crystal & space group & system & functional & remark & result \\
\hline
Ge(100)-(2×1), with one OH and one H on each dimer, and every OH on the same side of the row & - & surface O atom (bonded to H and Ge, and to Zr of the adsorbate; 0.1 Å above the adsorbate-free surface's top heavy atom) beside the adsorbed product of the step O-H* + ZrCl4 → O-ZrCl3* + HCl, coverage 0.78 per nm² & r2SCAN on r2SCAN+rVV10 geometries & the product may have lower forms & Bader charge on O in the ground state -1.26 e; O Bader charge (core-hole state, incl. hole charge) -1.03 e \\
gaseous SnCp & - & name: (cyclopentadienyl)tin & binary-encounter-Bethe (BEB) theory on G0W0 levels//ωB97X-D3(BJ) & not checked against measurements & σ_ion (total, electron impact, 50 eV) 17.4 Å²; σ_ion (total, electron impact, 70 eV) 17.5 Å²; σ_ion (total, electron impact, 100 eV) 16.4 Å²; σ_ion (total, electron impact, 200 eV) 12.3 Å²; σ_ion (total, electron impact, 500 eV) 6.98 Å²; σ_ion (total, electron impact, 1000 eV) 4.17 Å² \\
a-InZnO (In:Zn = 5:1) & - & In atom (bonded to 6 O; to 5 O without the defect; 2.92 Å from the defect) at interstitial H (charge -1; as a hydroxyl; nearest metals In at 2.6 Å, In at 2.6 Å, In at 2.7 Å, Zn at 2.9 Å and In at 2.9 Å) & LAK on r2SCAN geometries & such values missed their lab check, which had only other elements; a learned potential made the glass; it may ionize in a larger cell; metals trap two of the electrons, and in HSE06 such forms are almost never as stable as charge +1; includes a lasting rearrangement of the glass & ¹¹⁵In quadrupolar coupling constant C_Q -296 MHz \\
reaction (Cp)* → cyclo[CCHCHCHCH]* + H* on Si-terminated NiSi2(111) precovered with 5.2 CH3 per nm² & - & in-plane cell area 1.15 nm² & RPBE//rev-vdW-DF2 & not checked against measurements & ΔE_rxn (species adsorbed separately) 0.27 eV \\
monoclinic zirconia & P2_1/c, #14 & Cr-for-Zr substitution (CrZr), charge -1, spin 3/2, about C1 symmetry, nucleus: Cr with 6 O at 1.93 to 2.23 Å, part of the defect and with the most spin & HSE & - & Voronoi atomic spin population ρ 2.891 electrons; s-orbital spin population in the atom's PAW sphere 0.023 electrons; PAW-sphere p spin population of the atom 0.024 electrons; atomic d spin population ρ_d (PAW sphere) 2.842 electrons \\
orthorhombic Hf0.5Zr0.5O2(100) on amorphous SiO2 & - & Si atom (bonded to 4 O at 1.58 to 1.69 Å; 6.6 Å from the defect's centre; 0.9 Å into the amorphous SiO2 from the interface) at an O vacancy with added H (charge +3; 1.4 Å into the amorphous SiO2 from the interface) in a stack & r2SCAN ΔSCF on HSE06 geometries & atoms' shifts narrowly missed their lab check; one small model of the interface; the alloy is an ordered stand-in; includes a wider rearrangement of the stack; atoms move off their sites; the passivant doesn't stay bonded at the defect; the frozen core made Si's shifts 12% too large in test molecules & Si 2p core-electron binding energy shift (ΔCEBE), zeroed at the interior average of the amorphous SiO2 film without the defect 0.60 eV \\
ruthenium & Fm-3m, #225 & shear plane (111), shear direction [11-2], isotropic tension held at 2 GPa, remaining stresses relaxed, with the hydrostatically expanded crystal as the stress and strain reference & r²SCAN & past the first instability in r2SCAN & true shear stress at a shear strain of 10.5% 15.3 GPa; true shear stress at a shear strain of 14% 19.5 GPa; true shear stress at a shear strain of 17.5% 22.3 GPa; true shear stress at a shear strain of 21% 23.5 GPa; true shear stress at a shear strain of 24.5% 22.7 GPa \\
Ru-Al compound Ru2Al3 & I4/mmm, #139 & Sc diffusing by the vacancy mechanism, substitutional on the Al site, paired with V_Al & r²SCAN & - & Bader atomic charge of scandium in the transition-state configuration 1.41 e; magnetic moment of Sc at the transition state 0 μB; transition-state relaxation volume 0.7 Å³; closest Sc-Ru contact in the saddle-point configuration 2.56 Å; closest Sc-Al contact in the saddle-point configuration 2.69 Å \\
amorphous phase of In-Ga-Zn-O with 3:1:1 cation stoichiometry & - & O atom (bonded to 3 In and 1 Ga; 2.68 Å from the defect) at an O vacancy holding two H (charge 0; as two H on metals; the missing O was bonded to 4 In; nearest metals In at 2.1 Å, In at 2.2 Å, In at 2.4 Å, In at 2.6 Å and In at 3.8 Å) & r²SCAN & such values missed their lab check; a learned potential made the glass; the structure isn't a minimum in HSE06 & C_Q(¹⁷O) -3.28 MHz; quadrupole asymmetry parameter η 0.64 \\
the gas-phase ligand exchange ScBr3 + Al(C2H5)3 → Sc(C2H5)Br2 + Al(C2H5)2Br & - & - & ωB97X-D3(BJ) & - & reacting Sc-Br bond length in reactant 1 2.41 Å; Mayer bond order of the first reactant's reacting scandium–bromine bond 1.12; q_Hirshfeld(Sc) in the first reactant 0.59 e; bond distance d(Al–C) (reactant 2, reacting bond) 1.96 Å; Mayer bond index for the Al-C bond that reacts in the second reactant 1.03; Hirshfeld partial charge on the Al atom of the second reactant 0.57 e \\
SiHI2* on Si-terminated Mo5Si3(110) & - & - & optB88-vdW//rev-vdW-DF2 & the same calculation in rev-vdW-DF2 missed its lab check & ΔE_f (vs. HI(g), SiH4(g), H2(g)) -3.27 eV \\
tantalum nitride & P-6m2, #187 & self-supporting film (orientation (0001), thickness 3.03 nm), 21 atomic layers, symmetric Ta termination & RPBE on rescaled r2SCAN geometries & this method missed its lab check on elements' work functions & electron work function 4.95 eV \\
β-Si3N4(0001) with 6.0 OH and 6.0 NH per nm² & - & C atom (in C11H24N3Zr; bonded to H, 2 C and Zr; one of 5 alike) of reacted ZrCp(NMe2)3 (turned into C11H24N3Zr (with H from the slab, on O)), coverage 0.67 per nm² & HSE06 ΔSCF on r2SCAN+rVV10 geometries & not checked against measurements; the surface is metastable, as it has a lower form; other products may be lower & C 1s XPS binding-energy shift vs. the C with H, 2 C and Zr neighbors in gas-phase CpZr(NMe2)3 -0.04 eV \\
4H-silicon carbide & - & Ti–P defect pair (TiSi–PC), on the quasi-cubic site of C and the quasi-cubic site of Si, net spin 0 μB at charge +1 and 1 μB at charge 0 & HISS & from an extrapolated curve; such barriers missed their lab check, and real ones can be far lower & height of the crossing point above the initial-state minimum in the configuration coordinate diagram, electron capture at q = +1 0.34 eV \\
tantalum disilicide & P6_222, #180 & self-supporting film (orientation (10-10), thickness 1.61 nm), atomic layers: 23, termination: Si on both faces, as-cut spacing to next Si layer: 0.66 Å, temperature: 300 K, transport direction: [1-210] & RPBE on rescaled r2SCAN geometries & not checked against measurements & ballistic conductance per unit width G/W 5.24 G₀/nm; specific ballistic conductance G_b/A 0.250 ×10¹⁵ S/m²; ballistic conductance per unit area relative to bulk 0.676; electrical conductivity normalized to the bulk value for the same constant relaxation time 0.426 \\
amorphous In-Zn oxide (In:Zn = 1:5) & - & Zn atom (bonded to 4 O; 3.59 Å from the defect) at an O vacancy (charge 0; the missing O was bonded to 2 In and 2 Zn; nearest metals In at 1.2 Å, Zn at 2.0 Å, In at 2.5 Å, Zn at 2.7 Å and Zn at 3.6 Å) & r²SCAN & not checked against measurements; a learned potential made the glass; with the core hole its sign may differ & Zn 1s XPS binding energy shift (initial-state approximation) referenced to the mean of all Zn sites in the defect-free film 0.26 eV; Zn 1s binding energy shift without final-state effects, relative to the same atom in the absence of the defect 0.03 eV \\